Computed values

glassy InGaZnO4, O atom (bonded to 2 Ga and 1 Zn; 2.94 Å from the defect) at an O vacancy (charge 0; the missing O was bonded to 2 Ga and 1 Zn; nearest metals Ga at 1.6 Å, Zn at 1.6 Å, Ga at 1.7 Å, Zn at 3.1 Å and In at 3.3 Å) / r²SCAN (remark: such values missed their lab check; a learned potential made the glass) / C_Q (e²qQ/h) of ¹⁷O: 5.29 MHz / asymmetry parameter η of the electric field gradient tensor: 0.77